First-principles data

Compound & Symmetry & Theory & Result \\
\hline
Y3Fe7B2 & R-3m & DFT (r2SCAN) & average Bader volume of Y 14.8 Å3; average Bader volume of Fe 15.0 Å3; average Bader volume of B 10.5 Å3 \\
Cr$_{2}$Cs$_{3}$KO$_{8}$ & P-3m1, no. 164 & DFT (r2SCAN) & m$_{h}$* (ab plane) 12 mₑ; hole effective mass along the c axis 4.5 mₑ \\
AlNiTh & P-62m, no. 189 & DFT (r2SCAN) & ΔH$_{f}$ -0.60 eV atom⁻¹ \\
NiC$_{8}$H$_{12}$S$_{4}$ & P-1, no. 2 & r2SCAN+rVV10 & electron effective mass at 7° from [01−1] 1.1 mₑ; electron effective mass at 17° from the normal to the bc plane 5.2 mₑ; electron effective mass at 19° from [011] 7.0 mₑ \\
In2PoSe2 & I41md & r2SCAN+rVV10 & V$_{zz}$(Se) -6.51 ×10²¹ V/m²; EFG asymmetry parameter η at the Se site 0.35 \\
Mg2Pt9Sb & P4/mmm & DFT (r2SCAN) & ⟨ε$_{2}$^inter⟩ (800–2500 nm) 35 \\
Au$_{2}$RhSr$_{3}$ & Pnma, no. 62 & DFT (r2SCAN) & average Bader charge of Sr 1.32 e; average Bader charge of Rh -1.09 e; average Bader charge of Au -1.43 e \\
AgBr$_{6}$CeFr$_{2}$ & Fm-3m, no. 225 & hybrid DFT (HSE06) & maximum absolute local magnetic moment on Ce (atomic-sphere integration) 0.99 μB \\
C$_{10}$H$_{18}$P$_{2}$Sn & C2/c, no. 15 & r2SCAN+rVV10 & n(Sn 5s) per atom summed over filled states 1.8; centroid of the occupied Sn 5s PDOS (E$_{VBM}$ = 0) -4.58 eV; n(Sn 5p) per atom summed over filled states 1.8; centroid of the occupied Sn 5p PDOS (E$_{VBM}$ = 0) -1.37 eV; n(C 2p) per atom summed over filled states 3.3; centroid of the occupied C 2p PDOS (E$_{VBM}$ = 0) -5.17 eV \\
Ra(OH)Cl·2H$_{2}$O & P4/nmm, no. 129 & r2SCAN+rVV10 & NN O–H separation 0.96 Å; NN Ra–O separation 2.83 Å; NN Ra–Cl separation 3.28 Å \\
AsCa$_{4}$I$_{2}$Sb & P2/m, no. 10 & r2SCAN+rVV10 & magnitude of the As quadrupole coupling constant 25.3 MHz; highest pure quadrupole resonance frequency of arsenic 13.6 MHz \\
V5Ru6Si & P2/m & DFT (r2SCAN) & DOS(E$_{F}$) 0.63 per eV per atom \\